Calculated properties

| Formula | Symmetry | System | Functional | Remark | Result |
|---|---|---|---|---|---|
| monoclinic intermetallic YAuBi<sub>2</sub> | C2/m, monoclinic | In<sub>Au</sub> defect, site fraction 1/8 | DFT-HSE06 | - | DOS within ~0.4 eV of E<sub>F</sub> 0.271 states/eV per atom |
| tetragonal intermetallic Mn<sub>2</sub>Fe<sub>5</sub>Co | I4/mmm, tetragonal | Au<sub>Co</sub> defect, site fraction 1/4 | DFT-PBEsol | - | DOS within ~0.4 eV of E<sub>F</sub> 1.239 states/eV per atom; spin polarization near E<sub>F</sub> 30.24 %; net magnetic moment of the simulation cell (spin only) 59.39 Bohr magnetons; maximum site-projected spin moment 2.133 Bohr magnetons |
| tetragonal palladium bromide (PdBr<sub>2</sub>) | P4<sub>2</sub>/mnm, tetragonal | - | DFT (LDA) | - | DOS within ~0.4 eV of E<sub>F</sub> 0.506 states/eV per atom |
| trigonal cobalt aluminum silicide (Co<sub>2</sub>AlSi<sub>2</sub>) | P-3m1, trigonal | Na<sub>Si</sub> defect, Na doping level: 16.7% | DFT-PBEsol | - | DOS within ~0.4 eV of E<sub>F</sub> 0.573 states/eV per atom |
| tetragonal intermetallic Pd<sub>4</sub>Bi<sub>3</sub> | I4/mmm, tetragonal | - | DFT-r2SCAN | - | DOS within ~0.4 eV of E<sub>F</sub> 0.346 states/eV per atom |
| cubic intermetallic YRhPdIn | F-43m, cubic | - | N12 | - | DOS within ~0.4 eV of E<sub>F</sub> 0.627 states/eV per atom |
| hexagonal intermetallic YHf<sub>2</sub>Zn<sub>6</sub> | P6/mmm, hexagonal | - | DFT-PBEsol | doubtful: the average over energy may be far from the value at the Fermi level itself, and can even change the other way | DOS within ~0.4 eV of E<sub>F</sub> 0.633 states/eV per atom |
| tetragonal hafnium titanium nitride (HfTi<sub>5</sub>N<sub>6</sub>) | P4/mmm, tetragonal | S<sub>N</sub> defect (site 3 of 4), site fraction 1/24 | MS-PBEl | - | DOS within ~0.4 eV of E<sub>F</sub> 0.399 states/eV per atom |
| monoclinic intermetallic Pt<sub>3</sub>Pd<sub>4</sub>Au | C2/m, monoclinic | V<sub>Pt</sub><sup>0</sup> defect (next to 8 Pd and 4 Pt), 32-atom supercell | OFR2 | - | DOS within ~0.4 eV of E<sub>F</sub> 1.485 states/eV per atom |
| Ba2TaRuO6 | Cmmm | - | DFT (LDA) | - | DOS within ~0.4 eV of E<sub>F</sub> 0.282 states/eV per atom; maximum site-projected spin moment 0.000 Bohr magnetons |
| orthorhombic zirconium molybdenum silicide (Zr<sub>2</sub>MoSi<sub>6</sub>) | C222, orthorhombic | V<sub>Si</sub><sup>0</sup> defect (next to 3 Mo, 5 Si and 2 Zr), 36-atom supercell | DFT-HSE06 | - | DOS within ~0.4 eV of E<sub>F</sub> 0.270 states/eV per atom |
| perovskite LiNiH<sub>3</sub> | - | V<sub>H</sub><sup>0</sup> defect, 40-atom supercell | r2SCAN+rVV10 | doubtful | DOS within ~0.4 eV of E<sub>F</sub> 0.167 states/eV per atom |
| tetragonal Hf<sub>2</sub>Ir<sub>2</sub>Co<sub>2</sub>ZnIn | P-4m2, tetragonal | - | TASK | - | DOS within ~0.4 eV of E<sub>F</sub> 0.382 states/eV per atom; spin polarization near E<sub>F</sub> 9.38 %; maximum site-projected spin moment 1.235 Bohr magnetons |
| tetragonal intermetallic PtPd<sub>2</sub>In | P4/mmm, tetragonal | - | DFT-r2SCAN | - | DOS within ~0.4 eV of E<sub>F</sub> 0.725 states/eV per atom |
| trigonal calcium gold indium germanide (Ca<sub>3</sub>AuIn<sub>3</sub>Ge<sub>2</sub>) | P31m, trigonal | - | rev-vdW-DF2 | - | DOS within ~0.4 eV of E<sub>F</sub> 0.237 states/eV per atom |
| monoclinic intermetallic La<sub>3</sub>Ir<sub>7</sub>Pt<sub>2</sub> | C2/m, monoclinic | - | mBEEF | - | DOS within ~0.4 eV of E<sub>F</sub> 0.800 states/eV per atom |
| NbW2SnS8 | P3m1 | neutral S vacancy (site 4 of 8), 36-atom cell | DFT-HSE06 | - | DOS within ~0.4 eV of E<sub>F</sub> 0.081 states/eV per atom |
| ZrTiSe4 | P2/m | Pt substituting for Ti, 1 in 4 | rVV10 | - | DOS within ~0.4 eV of E<sub>F</sub> 0.258 states/eV per atom |
| tetragonal La<sub>2</sub>AsSe | P4/mmm, tetragonal | - | HSEsol | - | DOS within ~0.4 eV of E<sub>F</sub> 0.301 states/eV per atom |
| monoclinic intermetallic Ir<sub>4</sub>Al<sub>2</sub>InSn<sub>3</sub> | Pm, monoclinic | - | r2SCAN+rVV10 | - | DOS within ~0.4 eV of E<sub>F</sub> 0.293 states/eV per atom; formation energy referenced to the P2/m phases of Ir<sub>4</sub>In<sub>3</sub>Sn<sub>3</sub> and Ir<sub>4</sub>Al<sub>3</sub>Sn<sub>3</sub> -2.823 meV atom⁻¹ |
| orthorhombic intermetallic CoNi<sub>2</sub>Cu<sub>3</sub>Al<sub>6</sub> | Cmmm, orthorhombic | Fe<sub>Ni</sub> defect, site fraction 1/4 | DFT-PBEsol | - | DOS within ~0.4 eV of E<sub>F</sub> 0.386 states/eV per atom; spin polarization near E<sub>F</sub> -3.36 % |
| trigonal intermetallic BaSr<sub>2</sub>Ca<sub>4</sub> | P3m1, trigonal | Ba<sub>Ca</sub><sup>0</sup> defect (next to 3 Ba, 6 Ca and 3 Sr), 28-atom supercell | DFT-r2SCAN | - | DOS within ~0.4 eV of E<sub>F</sub> 1.296 states/eV per atom |
| tetragonal intermetallic RuRh<sub>5</sub>Ni<sub>2</sub> | I4/mmm, tetragonal | - | r2SCAN+rVV10 | - | DOS within ~0.4 eV of E<sub>F</sub> 1.015 states/eV per atom; spin polarization near E<sub>F</sub> -14.69 %; maximum site-projected spin moment 1.210 Bohr magnetons |
| rhombohedral intermetallic Sc<sub>4</sub>PtZn<sub>2</sub>Ga | R-3m, rhombohedral | Ti<sub>Sc</sub> defect (8-fold site), site fraction 1/16 | HISS | - | DOS within ~0.4 eV of E<sub>F</sub> 0.343 states/eV per atom |
| cubic titanium iron carbide (TiFe<sub>3</sub>C) | Pm-3m, cubic | Hf<sub>Ti</sub> defect, site fraction 1/8 | DFT-r2SCAN | - | DOS within ~0.4 eV of E<sub>F</sub> 0.544 states/eV per atom |
| monoclinic technetium chloride (TcCl<sub>3</sub>) | C2/m, monoclinic | Cl<sub>i</sub><sup>0</sup> defect, 32-atom supercell | rev-vdW-DF2 | - | DOS within ~0.4 eV of E<sub>F</sub> 0.663 states/eV per atom |
| tetragonal intermetallic Mg<sub>6</sub>GaSn | P4/mmm, tetragonal | Ga<sub>Mg</sub><sup>0</sup> defect (next to 8 Mg and 4 Sn), 32-atom supercell | HISS | - | DOS within ~0.4 eV of E<sub>F</sub> 0.312 states/eV per atom |
| rhombohedral intermetallic MgPd<sub>3</sub>In<sub>3</sub> | R-3m, rhombohedral | Ag<sub>In</sub> defect, site fraction 1/12 | DFT-r2SCAN | - | DOS within ~0.4 eV of E<sub>F</sub> 0.369 states/eV per atom |
| monoclinic intermetallic Ta<sub>3</sub>Nb<sub>3</sub>W | Cm, monoclinic | - | DFT-PBEsol | - | DOS within ~0.4 eV of E<sub>F</sub> 1.184 states/eV per atom; formation energy referenced to the C2/m phases of Ta<sub>6</sub>W and Nb<sub>6</sub>W 4.157 meV atom⁻¹ |
| cubic perovskite BaNbO<sub>3</sub> | - | Ti<sub>Nb</sub> defect, Ti doping level: 25% | TM | - | DOS within ~0.4 eV of E<sub>F</sub> 0.262 states/eV per atom |
| monoclinic intermetallic Fe<sub>9</sub>PtPdNi | Pm, monoclinic | V<sub>Fe</sub><sup>0</sup> defect (next to 8 Fe, 2 Ni and 2 Pt), 24-atom supercell | DFT-r2SCAN | - | DOS within ~0.4 eV of E<sub>F</sub> 0.746 states/eV per atom; spin polarization near E<sub>F</sub> -64.30 %; net magnetic moment of the simulation cell (spin only) 51.31 Bohr magnetons; maximum site-projected spin moment 3.024 Bohr magnetons |
| hexagonal cobalt silicide (Co<sub>3</sub>Si) | P6<sub>3</sub>/mmc, hexagonal | - | rMS-RPBEl | - | DOS within ~0.4 eV of E<sub>F</sub> 0.944 states/eV per atom |